According to LAK on r²SCAN geometries, an O atom (bonded to 4 Zn; 2.83 Å from the defect) at an O vacancy (charge +2; the missing O was bonded to 2 Ga and 2 Zn; nearest metals Ga at 1.9 Å, Zn at 2.2 Å, Zn at 2.3 Å, Ga at 3.3 Å and Zn at 3.6 Å) in amorphous ternary oxide containing gallium and zinc in a mole ratio of 1 to 1 (remark: such values missed their lab check; a learned potential made the glass; includes a lasting rearrangement of the glass) has a ¹⁷O quadrupole coupling constant (C_Q) of 3.61 MHz.
At the LAK on r²SCAN geometries level, an O atom (bonded to 4 In; 3.10 Å from the defect) at interstitial H (charge +1; as a hydroxyl; nearest metals In at 2.6 Å, In at 2.6 Å, In at 2.6 Å, In at 2.7 Å and Zn at 2.8 Å) in amorphous ternary oxide containing indium and zinc in a mole ratio of 2 to 1 (remark: such values missed their lab check; a learned potential made the glass; includes a lasting rearrangement of the glass) shows a ¹⁷O quadrupole coupling constant (C_Q) of 2.15 MHz.
At the HSE06 on r²SCAN geometries level, an O atom (bonded to 2 In, 1 Ga and 1 Zn; 3.11 Å from the defect) at an O vacancy (charge 0; the missing O was bonded to 2 In and 2 Zn; nearest metals Zn at 1.4 Å, Zn at 1.5 Å, In at 2.4 Å, In at 2.6 Å and Zn at 3.6 Å) in amorphous indium gallium zinc oxide with an atomic ratio of In:Ga:Zn = 3:1:1 (remark: such values missed their lab check; a learned potential made the glass) shows a ¹⁷O quadrupole coupling constant (C_Q) of 2.95 MHz.
At the LAK on r²SCAN geometries level, an O atom (bonded to 2 In and 1 Ga; 2.68 Å from the defect) at interstitial H (charge -1; as H on metal; nearest metals Zn at 1.8 Å, In at 1.9 Å, Ga at 2.6 Å, Ga at 3.0 Å and In at 3.0 Å) in amorphous indium gallium zinc oxide with an atomic ratio of In:Ga:Zn = 3:2:1 (remark: such values missed their lab check; a learned potential made the glass; usually not the lowest form at this charge) shows a ¹⁷O quadrupole coupling constant (C_Q) of 4.43 MHz.